Computed values

Formula, Symmetry, Case, Theory, Remark, Result
"2,2,6,6-tetramethyl-3,5-heptanedione (enol) adsorbed on hydroxylated monoclinic ZrO2(-111), with 4.5 bridging OH per nm²", -, 0.56 intact molecules per nm², r2SCAN+rVV10, "at best metastable, as a reacted form is lower in r2SCAN+rVV10", shortest adsorbate–surface O–Zr distance 2.38 Å; largest Δr(O–H) upon adsorption -0.024 Å; maximum adsorption-induced C–C bond length change -0.010 Å; largest Δr(C–O) upon adsorption 0.010 Å
excess oxygen atom in a-W₂N, -, "energetically most favourable site in one cell, with tungsten neighbours 2.00, 2.06, 2.10 and 2.11 Å away, ZPVE omitted", RPBE on rescaled r2SCAN geometries, not checked against measurements; a cell of the glass isn't fully settled; a learned potential made the glass, dissolution energy per atom from gaseous triplet O₂ at the most stable site -2.33 eV
NiAs-type PtBi, P63/mmc, r2SCAN structure, LAK + Boltzmann transport with a constant mean free path, not checked against measurements, three-axis average of the transverse orbital MR at a field-mean free path product of 100 T nm 1.2 %; three-axis average of the transverse orbital MR at a field-mean free path product of 1000 T nm 28 %; ordinary (orbital) longitudinal magnetoresistance averaged over three axes at a field–mean-free-path product of 100 T nm 0.59 %; ordinary (orbital) longitudinal magnetoresistance averaged over three axes at a field–mean-free-path product of 1000 T nm 13 %
dissociative ionization of gaseous SiHFCl into SiHCl + F⁺ + 2 e⁻ by electron impact, -, -, B2GP-PLYP-D3(BJ)//ωB97X-D3(BJ), not checked against measurements, 0 K thermochemical threshold energy 22.52 eV
clean C54-TiSi₂(001), -, "C atom (in C3H9Si; bonded to 3 H and Si, and to Ti of the surface) of reacted SiHMe3 (split into C3H9Si (on Si and Ti) and H (on Si and Ti)), surface coverage 0.64 nm⁻²", PBEsol ΔSCF on r2SCAN+rVV10 geometries, "not checked against measurements; the thin slab distorts; the surface is metastable, as it has a lower form; other products may be lower", "core-level C 1s binding-energy shift (relative to C bonded to 3 H and Si in gaseous SiHMe3, after adding the adsorbate-free surface's work function) -1.55 eV"
amorphous In-Ga-Zn-O (In:Ga:Zn = 2:1:1), -, "O atom (bonded to 2 In and 1 Ga; 2.95 Å from the defect) at an O vacancy holding two H (charge +2; as one H on metal and a hydroxyl; the missing O was bonded to 4 In; nearest metals In at 2.0 Å, In at 2.3 Å, In at 2.4 Å, In at 2.7 Å and In at 3.6 Å)", r²SCAN, "not checked against measurements; a learned potential made the glass; without the cell's charged background, about 0.2 eV higher per unit of positive charge; with the core hole its sign may differ", initial-state ΔBE(O 1s) vs. the O mean in the defect-free film -0.04 eV; initial-state ΔBE(O 1s) vs. the same atom without the defect -0.03 eV
gas-phase dissociative ionization e⁻ + HfCp(OH)2 → Hf(OH)2 + Cp⁺ + 2 e⁻, -, -, PBE0-D3(BJ)//ωB97X-D3(BJ), not checked against measurements, 0 K thermochemical threshold energy 12.56 eV
P21/c ZrO₂ with 25% of the cations replaced by Sn, -, "0 GPa, Zr₂₄Sn₈O₆₄ quasirandom supercell, single configuration", r2SCAN+rVV10, not checked against measurements, arithmetic mean of the Voigt and Reuss bulk moduli 199 GPa; polycrystalline shear modulus in the Hill approximation 80 GPa
amorphous In-Ga-Zn oxide (In:Ga:Zn = 3:1:1), -, "O atom (bonded to 2 In and 1 Zn; to 3 In and 1 Zn without the defect; 3.28 Å from the defect) at an O vacancy (charge 0; the missing O was bonded to 3 In and 1 Ga; nearest metals Ga at 1.6 Å, In at 1.8 Å, In at 2.4 Å, In at 2.7 Å and In at 3.4 Å)", HSE06 on r2SCAN geometries, such values missed their lab check; a learned potential made the glass, C_Q(¹⁷O) 3.47 MHz
gaseous Sb(OH)3⁻, -, "doublet, anion of: trihydroxoantimony", ωB97X-D3(BJ), -, shortest Sb–O bond length (central atom to ligand) 2.000 Å; largest Sb–O separation between centre and ligand 2.200 Å; narrowest O–Sb–O angle 77 deg; maximum O-Sb-O angle 158 deg
extra O atom at an interstitial site near the amorphous HfO₂/amorphous InGaZnO₄ interface, -, "0.5 Å into the amorphous HfO2 from interface 1, bonded to 1 O + 1 Zn at charge +2, bonded to 1 Hf + 1 In + 1 Zn at charge -2, Fermi level at the VBM of amorphous InGaZnO4, against O2 molecules", HISS, one site in one model; includes a wider rearrangement of the stack; the defect moves or rebonds away from this site; not converged with the cell's size; its depth differs with its charge; not checked against measurements, "formation energy, charge state -2 5.07 eV"
"Ge-doped non-polar orthorhombic Hf₀.₅Zr₀.₅O₂ (Pbcn), Ge on 3.12% of cation sites, 1.56% of O sites vacant and uncompensated", -, "0 GPa, Zr₁₆Hf₁₅GeO₆₃ quasirandom supercell, single configuration", r²SCAN, not checked against measurements, calculated band-gap energy (counting any defect levels) 3.04 eV
otherwise H-covered 4H-SiC(0001) with bilayer steps, -, "reaction C2H2(g) → C2H2* (addition to dangling bonds; one C atom bonds to the bare site) at a bare C atom at a step's edge, a neighbouring C bears H, 2.62 nm² cell", ωB97M-V//r2SCAN+rVV10, not checked against measurements, E_ads before reaction (negative = bound) -0.24 eV; reaction energy from separated reactants to product -0.89 eV
amorphous SiO2 with 4.1 OH per nm², -, "reaction [C4H9O3P]H* + Ru(EtCp)2 → [C4H9O3P]Ru(EtCp)* + EtCpH (Ru(EtCp)2 = bis(ethylcyclopentadienyl)ruthenium) at a full inhibitor layer of butylphosphonic acid (bound by BuPO3H2 + OH* → PC4H10O3* + H2O; 3.4 per nm²), 1.45 nm² cell, gas at 10 Pa", transition-state theory on r2SCAN+rVV10, "not checked against measurements; an upper limit; from a constrained structure, not a true saddle; one patch of a glass that a learned potential made; the slab has a lower form; with estimated vibrations", "Arrhenius activation energy referenced to the adsorbed state at 250 °C 2.90 eV; log₁₀ of the Arrhenius prefactor for the surface reaction starting from the adsorbed state, in s⁻¹, at 250 °C 11.1; log10 of the forward rate constant from the adsorbed state (s⁻¹) at 250 °C -16.9; base-10 logarithm of the reverse rate coefficient in s⁻¹ at 250 °C 1.2; log10 of the reactive sticking probability at 250 °C -28.8"
bare (0001) face of ruthenium, -, "reaction SiMe2Cl2 → SiC2H6* + Cl* + Cl* (in which further bonds part too; SiMe2Cl2 = dichlorodimethylsilane), 1.01 nm² surface unit cell", r2SCAN+rVV10, -, dTS(Si–Cl) of the bond cleaved in the reaction 2.18 Å; lower limit of the transition-state imaginary frequency 177 cm-1
gaseous MoH2F4, -, name: tetrafluorodihydridomolybdenum, r2SCAN-D4//ωB97X-D3(BJ), not checked against measurements, "first vertical ionization energy 11.48 eV; ionization energy (adiabatic, cation rearranged) 8.50 eV; vertical electron affinity (VEA) 2.42 eV; AEA 3.03 eV; VDE (anion) 3.51 eV"
gaseous POI2, -, name: diiodooxophosphorus, ωB97X-D3(BJ), -, zero-point energy correction 0.157 eV
reaction Al(CH3CH(CH2)CH3)3Cl* + ScCp2* → Sc(CH3CH(CH2)CH3)Cp2* + Al(CH3CH(CH2)CH3)2Cl* on Al/Sc-terminated Al3Sc(111), -, -, rev-vdW-DF2, -, "Al-C bond length in the transition state (breaking bond) 2.56 Å; transition-state C–Sc distance for the bond being formed 2.55 Å; imaginary frequency of the transition state (magnitude, rigid slab) 266 cm-1; transition-state net Bader charge of the adsorbate -0.51 e; ΔE_ZPE‡ for the forward reaction 0.01 eV"
surface reaction SiFI* → SiF* + I* on the Si-terminated IrSi(011) surface (axes b < a < c), -, -, harmonic transition-state theory on RPBE//rev-vdW-DF2, the saddle has no imaginary mode on a rigid slab, "log₁₀ of the forward rate constant kf (s⁻¹) at 200 °C 7.6; log₁₀ of the forward rate constant kf (s⁻¹) at 300 °C 8.4; log₁₀ of the forward rate constant kf (s⁻¹) at 400 °C 9.0; log10 of the site-normalized backward rate constant in s⁻¹ at unit coverages, 300 °C 7.5"
rutile-structured TiO₂ with 1 beryllium substituted for titanium and 1 missing oxygen atom per 12 formula units, -, "minimum-energy configuration among those tried, relaxed to σ = 0, SG P1, ideal rutile axes a ≤ b, one domain, 0 K, constant strain", LDA, "the same calculation in r2SCAN+rVV10 missed its lab check; the cell is polar, so this may be a frozen ferroelectric's response; undoped rutile TiO2 comes out much too soft", mean static relative permittivity 105; static εr (E ∥ a) 78.9; b-axis static k value 78.1; static dielectric constant along c 159
wurtzite GaN with Ca on 25% of the cation sites and Ta on 12.5% of the cation sites, -, "stress-free, one quasi-random Ga30Ca12Ta6N48 cell", HSE06, the same calculation in r2SCAN+rVV10 missed its lab check, "ε∞,⊥ 5.39; ε∞ parallel to c 5.35"
polar orthorhombic (Pca21) Hf0.5Zr0.5O2 with Ce on 12.5% of the cation sites, -, "(001) film at 0% biaxial strain, one quasi-random Hf14Zr14Ce4O64 cell, single domain, axis 1 the long one and 3 along the polarization as counted from fluorite", r²SCAN, not checked against measurements, "d33,f (clamped film, out-of-plane) -3.85 pm/V"
gas-phase reaction InMe2(OiPr) → InHMe2 + Me2CO, -, -, r2SCAN-D4//PBE0-D3(BJ), not checked against measurements; the saddle lies below the separated products, "ΔH‡ (298 K), one step 84.4 kJ/mol"
w-GaN:Sc with Sc at 50% of cation sites, -, "(0001) film, +1% biaxial strain, Ga₂₄Sc₂₄N₄₈ SQS cell, homogeneous polarization switching via the h-BN-like structure", r2SCAN+rVV10, -, V‡ per cation site 23.49 Å3; lattice parameter ratio c/a of the transition-state structure 1.360; calculated band-gap energy (at the transition state) 1.73 eV
6-atom rhodium nucleus on the clean TiN(100) surface, -, most stable flat-lying geometry, r2SCAN+rVV10, -, "smallest Rh-Rh separation within the cluster 2.52 Å; shortest adsorbate–N(surface) distance 1.96 Å; cluster net charge from Bader analysis -1.79 e; net Hirshfeld spin moment of the cluster 0.0 μ_B; adhesion energy of the cluster to the support, without cluster relaxation energy (positive = attractive) 13.45 eV"
zinc-blende Si₀.₅Ge₀.₅, F4̄3m, "B_Ge-Va_Si, chemically ordered alloy, most stable configuration at every charge state", HSE06, the spin is unsure; not checked against measurements, "ΔEf (q = -1, EF = E_VBM) at a hydrostatic volume change ΔV/V0 = -1.5% -199 meV; ΔEf (q = -1, EF = E_VBM) at a hydrostatic volume change ΔV/V0 = +1.5% 174 meV; formation energy relative to the unstrained crystal at -2% biaxial strain in the (001) plane, most stable orientation, defect charge -1, Fermi energy at the valence band edge -505 meV; formation energy relative to the unstrained crystal at +2% biaxial strain in the (001) plane, most stable orientation, defect charge -1, Fermi energy at the valence band edge 71 meV; change in defect formation energy at -1% strain under uniaxial stress along [110] for charge state -1, most favorable orientation, Fermi level at the VBM -184 meV; change in defect formation energy at +1% strain under uniaxial stress along [110] for charge state -1, most favorable orientation, Fermi level at the VBM -2 meV"
dissociation of adsorbed MoO(NH₂)Cl into adsorbed MoO(NH₂) and Cl on Mo/N-terminated β-Mo₂N(001), -, -, rev-vdW-DF2, -, "Mo-Cl bond length in the transition state (breaking bond) 3.09 Å; imaginary frequency of the transition state (magnitude, rigid slab) 56 cm-1; transition-state net Bader charge of the adsorbate -1.11 e; ΔE_ZPE‡ for the forward reaction -0.02 eV"
anatase (titanium dioxide), -, "N_O-N_O, ground-state configuration in each charge state", r²SCAN, not checked against measurements, "ΔV_rel (q = +2, EF = EV) 12.5 Å3; defect relaxation volume in charge state +2 at EF = E_CBM 11.4 Å3; formation energy shift per percent of tensile biaxial (001) strain, q = +2, at EF = EV -52 meV/%; rate of change of the formation energy with uniaxial-stress tensile strain along [100], q = +2, Fermi energy at the valence band edge, lowest value over orientations -98 meV/%; max. dE_f/dε over orientations (uniaxial stress ∥ [100], tensile ε > 0, q = +2, EF = E_VBM) 55 meV/%"
wurtzite GaN co-doped with Be (12.5% of cation sites) and Hf (12.5% of cation sites), -, "0 GPa, Ga₃₆Be₆Hf₆N₄₈ quasirandom supercell, single configuration", LDA, the same calculation in r2SCAN+rVV10 missed its lab check, "ε∞,⊥ 6.02; ε∞ parallel to c 6.27"
excess hydrogen atom in a-Ni₅₀Zr₅₀, -, "in one simulation cell, at the highest saddle point of the most favorable long-range diffusion path, 1.93, 1.96 and 1.97 Å from neighboring Zr atoms, excluding zero-point energy", PBEsol on rescaled r2SCAN geometries, the same calculation in r2SCAN missed its lab check on diffusion barriers; for H in metallic glasses such barriers are mostly above the measured ones; a learned potential made the glass, per-atom activation energy of the permeation coefficient with H₂ gas as the reference state -0.23 eV; activation energy for diffusion Qd 0.74 eV
reaction CH3NCH* → CH3N* + CH* on Mo/Si-terminated tetragonal MoSi2(110), -, -, harmonic transition-state theory on rev-vdW-DF2, this method missed its lab check on barriers, "log₁₀ of the forward rate constant kf (s⁻¹) at 200 °C 0.9; log₁₀ of the forward rate constant kf (s⁻¹) at 300 °C 3.1; log₁₀ of the forward rate constant kf (s⁻¹) at 400 °C 4.7; log10 of the site-normalized backward rate constant in s⁻¹ at unit coverages, 300 °C -6.7"
bare Cu(111), -, "reaction SiH3(NiPr2) → SiH2(NiPr2)* + H* (SiH3(NiPr2) = (diisopropylamino)silane) at a full inhibitor layer of aniline (bound by aniline → C6H6N* + ½ H2; 5.4 per nm²), less one molecule per cell,, 1.48 nm² cell, gas at 10 Pa", transition-state theory on optB88-vdW//r2SCAN+rVV10, "not checked against measurements; from a constrained structure, not a true saddle; with estimated vibrations", log10 of the forward rate constant from the adsorbed state (s⁻¹) at 250 °C -10.0